Calculated properties

## B2 Mo1 Ni1 [Pnma, orthorhombic]
r2SCAN meta-GGA results
principal plasma energy ratio ħω_p,mid/ħω_p,max: 0.97
planar-surface αs: 43 %
visible light transmittance of a film 200 nm thick: 0.00 %
quasi-static Q_LSPR (−ε1/ε2) at 555 nm: 0.00
optical reflectance for 555 nm light: 51 %
difference in %R between polarizations (λ = 555 nm): 2 points

## W7 Zr1 [P4/mmm, tetragonal]
r2SCAN meta-GGA results
principal plasma energy ratio ħω_p,mid/ħω_p,max: 1
planar-surface αs: 37 %
visible light transmittance of a film 10 nm thick: 19 %
quasi-static Q_LSPR (−ε1/ε2) at 633 nm: 0.09
optical reflectance for 633 nm light: 59 %
difference in %R between polarizations (λ = 633 nm): 1 points